According to r²SCAN, Ge diffusion within the Σ5 symmetric tilt grain boundary with (210) boundary plane and [001] tilt axis in fcc Rh (remark: this method missed its lab check) has a migration barrier of the pair of substitutional Ge and a vacancy on Rh sites (along [001]) of 1.03 eV, a migration barrier of the pair of substitutional Ge and a vacancy on Rh sites (along [1-20]) of 1.56 eV and a migration barrier of the Ge interstitial or interstitialcy (along [001]) of 1.10 eV. At the ωB97M-V/C-PCM//B3LYP-D4 with no outer waters and a literature proton hydration energy level, the deprotonation of [Pb(C2H6O7P2)(H2O)3] to [Pb(C2H5O7P2)(H2O)3]⁻ and H⁺ in aqueous solution (ligand, in any protonation state: 1-hydroxyethane-1,1-diphosphonate) (remark: the same calculation in ωB97M-V/SMD missed its lab check) shows a pKa at 25 °C of 8.0. At the HSE level, an O vacancy holding one H (charge 0; as H on metal; the missing O was bonded to 5 Zn; nearest metals Zn at 2.0 Å, Zn at 2.2 Å, Zn at 2.2 Å, Zn at 2.4 Å and Zn at 2.4 Å) in a-GaZnO (Ga:Zn = 1:5) (remark: not checked against measurements; a learned potential made the glass; it may ionize in a larger cell) shows an energy relative to the mean of the two neighbouring charge states (positive if this form is never stable) of 0.28 eV. At the GGA-PBEsol level, magnesium as a solute on the (111) face of Cu (copper) (Fm-3m) ((332) vicinal, no reconstruction, step B (close-packed, triangular microfacet), 11.7 Å terraces, Mg_ad on the terrace (fcc hollow), 1 Mg/7.6 Å of step) shows a height above the unrelaxed terrace of 1.99 Å and a shortest Mg-Cu distance of 2.53 Å. At the ωB97M-V with measured sublimation enthalpies level, the reaction Ir(C2H4)2Cp(g) + 5/6 chd(g) → Ir(s) + 25/18 C6H6(g) + 17/6 C2H4(g) (chd: 1,3-cyclohexadiene) (remark: this method missed its lab check) shows a reaction enthalpy at 298 K of -0.61 eV. According to HSE06-D3(BJ)//r²SCAN+rVV10, the reaction O-Si(NCO)3* + H2O → O-Si(NCO)2(OH)* + HNCO (co-reactant's ligand exchange; following O-H* + Si(NCO)4 → O-Si(NCO)3* + HNCO; the grafted Si is bonded to one O of the surface) on α-cristobalite SiO2(101) surface with 4.9 single silanol groups/nm² (cell area 1.63 nm²) (remark: not checked against measurements) has an adsorption energy before reaction (negative if bound) of -0.74 eV, a reaction energy (from the separated reactants to the separated products) of -0.23 eV, a reaction energy (from the separated reactants to the separated products, at the best site found) of -0.34 eV, a reaction energy (from the separated reactants to the adsorbed products, before desorption) of -0.72 eV and a desorption energy of the gaseous product of 0.50 eV. At the PBEsol on HSE06 geometries level, Mg on Hf's site in HfO2 (Pca21) (charge -1, spin 1/2, about C1 symmetry, nucleus: Hf with 7 O at 2.02 to 2.26 Å, 2.26 Å from the atom with the most spin) (remark: this charge is never the stable one; the electron may be partly the host's own; the isotropic part lacks core polarization) shows an isotropic ¹⁷⁷Hf hyperfine coupling a of -12.5 MHz and an axial ¹⁷⁷Hf hyperfine coupling b (A∥ = a + 2b) of -0.41 MHz. According to G0W0@ωB97X-D3(BJ)//ωB97X-D3(BJ), gaseous SnH(CF3) (name: hydrido(trifluoromethyl)tin) (remark: not checked against measurements) has a binding energy of occupied level 2 (counted from the highest, with levels of like energy grouped) of 11.2 eV, a binding energy of occupied level 3 (counted from the highest, with levels of like energy grouped) of 14.7 eV, a binding energy of occupied level 4 (counted from the highest, with levels of like energy grouped) of 15.3 eV, a binding energy of occupied level 5 (counted from the highest, with levels of like energy grouped) of 15.6 eV, a binding energy of occupied level 6 (counted from the highest, with levels of like energy grouped) of 16.3 eV and a binding energy of occupied level 7 (counted from the highest, with levels of like energy grouped) of 19.2 eV. At the HSE level, C_O in an amorphous HfO2/amorphous SiO2 stack between TiN(001) electrodes with 1.7 excess O per nm² (in the electrode's outer plane at interface 2 (with the amorphous SiO2), at a site bonded to 1 Si + 1 Ti, 8.6×10¹³ per cm²) (remark: one site in one model; the defect moves or rebonds away from this site; includes a wider rearrangement of the stack; not checked against measurements) shows a formation energy at the electrode's Fermi level (against graphite and O2 molecules) of 6.39 eV. According to ωB97M-V/SMD//B3LYP-D4 with no outer waters, the aqueous conversion of [Pb(HSO4)(H2O)5]⁺ (roughly octahedral, singlet, ligand bound by 1 sulfuryl O, protonated at sulfuryl O) to [Pb(HSO4)(H2O)4]⁺ (square pyramidal, singlet, ligand bound by 1 sulfuryl O, protonated at sulfuryl O) (balanced by liquid water; ligand, in any protonation state: sulfate) (remark: not checked against measurements) has a standard Gibbs energy change at 25 °C of -13.5 kJ/mol. At the r²SCAN level, Hf on Al's site next to interstitial H in alpha-Al2O3 (R-3c) (net spin 0 μB at charge +2 and 1 μB at charge +1, in a metastable form at charge +1) (remark: one charge is never the lowest (negative U); the pair isn't bound at some charges; such energies were too low in their lab check) shows a vertical photoionization energy (electron release from charge +1) of 2.38 eV and a vertical emission energy if radiative (hole capture at charge +1) of 4.77 eV. According to r²SCAN, Ge (Fd-3m) with Ti on 1.56% of the Ge sites (6.8×10²⁰ cm⁻³) (periodic array of neutral dopants, at the undoped r2SCAN lattice, no spin-orbit coupling, conduction band edge taken at L) (remark: not checked against measurements) has an energy of the conduction valley at Γ relative to the band edge (undoped host) of -0.062 eV, a change on doping in the energy of the conduction valley at Γ relative to the band edge of 0.007 eV and an energy of the conduction valley at 0.81 of the way from Γ to X relative to the band edge (undoped host) of 0.346 eV. At the DFT-LDA level, La/Nb-codoped ZrO2 in the antipolar Pbca phase, 6.25 cation% La and 6.25 cation% Nb (epitaxially strained to the (001) plane of the polar phase at +2% biaxial strain, in its own lowest-energy orientation, single Zr28La2Nb2O64 SQS) (remark: not checked against measurements) shows an energy relative to the polar Pca21 film of -16.2 meV per formula unit. At the rev-vdW-DF2 level, SiH3N(CH3)2 adsorbed on Cl-precovered (8.7 nm⁻²) Si-terminated NiSi2(111) (supercell area of 1.15 nm²) (remark: the surface itself rearranges) shows a net Bader charge on the adsorbate of 0.13 e, a work function change on adsorption of -0.41 eV and a highest harmonic wavenumber of the adsorbate of 3010 cm-1. At the PBEsol on HSE06 geometries level, W at the Zr position in baddeleyite (zirconium(IV) oxide) (charge -1, spin 3/2, about C1 symmetry, nucleus: W with 6 O at 2.03 to 2.23 Å, part of the defect and with the most spin) shows a net spin on the atom (in its Voronoi cell) of 1.987 electrons. According to r²SCAN + T-matrix, Li on Ga's site in ZnInGaO4 (R3m) (ordered model, charge -2) (remark: not checked against measurements; the defect's scattering is probably a little low; a charged defect's resonance can depend on the cell's size; the real, disordered material conducts heat much less well) has a lowest resonant phonon-scattering frequency (sharp or broad, from the scattering phase shifts) of 2.2 THz. At the PBE0-D3(BJ)//ωB97X-D3(BJ) level, the gas-phase ion-pair formation e⁻ + MnCp(CO)(PF3) → Mn(CO)(PF3)⁺ + Cp⁻ + e⁻ (remark: not checked against measurements; a ground state's spin is unsure) shows a thermochemical threshold energy at 0 K of 8.30 eV. According to HSE, O_i point defect near the interface of a-Al2O3 on a-InGaZn4O7 (4.3 Å into the amorphous InGaZn4O7 from interface 1, bonded to 1 Ga + 1 In + 2 Zn at charge 0, bonded to 2 Al + 1 In + 1 Zn at charge -2) (remark: one site in one model; a metastable level; the glass itself may hold the carrier; the defect moves or rebonds away from this site; its depth differs with its charge; this method missed its lab check; includes rebonding) has a mass-weighted displacement ΔQ between the charge states (0/-1) of 22.6 amu^½ Å. According to r²SCAN, a Ga atom (neighbours O at 1.82, 1.84 and 1.86 Å; H at 1.68 Å; nearest metal Zn at 2.77 Å; 1.68 Å from the defect) at an O vacancy with one H 4.0 Å away (charge -1; as H on metal; the missing O was bonded to 1 Ga and 2 Zn; the metals nearest to the vacant site are Zn at 1.4 Å, Zn at 1.7 Å, Ga at 2.1 Å, Ga at 3.1 Å and Zn at 3.2 Å) in a-GaZnO (Ga:Zn = 1:2) (remark: such values missed their lab check; a learned potential made the glass; metals trap two of the electrons, and in HSE06 such forms are almost never as stable as charge +1) has a quadrupole coupling C_Q of ⁷¹Ga of -11.6 MHz and a field-gradient asymmetry η of 0.71. At the r²SCAN + harmonic transition-state theory level, a Si dangling bond with two Ge back bonds and one O back bond near the interface between a HfO2/SiO2 stack and Si0.75Ge0.25(001) strained to the Si lattice constant (0.4 Å into the Si0.75Ge0.25 from interface 4, the lower (001) face of Si0.75Ge0.25 against SiO2, total charge 0, reaction: Si-H + H2S → Si-SH + H2) (remark: one path at one site in one model; only H's modes are counted; no tunnelling; not checked against measurements) shows a kinetic isotope effect on the forward rate, hydrogen over deuterium (at 125 °C) of 2.2 and a kinetic isotope effect on the forward rate, hydrogen over deuterium (at 400 °C) of 1.6. According to RPBE//rev-vdW-DF2, SiHCl3* → SiCl3* + H* on O-precovered, Si-terminated Mo3Si(110) (16.3 O/nm²) (supercell area of 1.35 nm²) (remark: the surface itself rearranges; counts from the reactant's rearranged layer; the top may be too high, as its layer is in a higher form than the reactant's; the search may have missed a lower arrangement of the layer; may include a further rebuilding of the surface; only an estimate, as no saddle converged) has an energy of the transition state relative to the gas-phase reactant of 1.69 eV. At the optB88-vdW//rev-vdW-DF2 level, the loss of one F atom from adsorbed SiCl3F to the Co/Si-terminated CoSi2(110) surface, leaving SiCl3* and F* (remark: not checked against measurements) shows a reaction energy (each species adsorbed separately) of -0.54 eV. According to RPBE on r²SCAN+rVV10 geometries, a wurtzite-phase AlN (0001) layer between two grounded Ru (0001) contacts (8 cation planes thick, hcp Ru strained to fit the film, abrupt single-domain model, with 1/3 N added for each outermost cation at its top interface, at the top electrode) (remark: the same calculation in r2SCAN+rVV10 missed its lab check; includes any change in the interface's bonding) has a change in the electron barrier on polarization switching (pointing away from the electrode minus toward it) of -0.47 eV. According to r²SCAN + T-matrix, an As interstitial in GaN (gallium mononitride) (net charge +3 e) (remark: not checked against measurements; the defect's scattering is probably a little low; a charged defect's resonance can depend on the cell's size) has a lowest resonant phonon-scattering frequency (sharp or broad, from the scattering phase shifts) of 1.7 THz.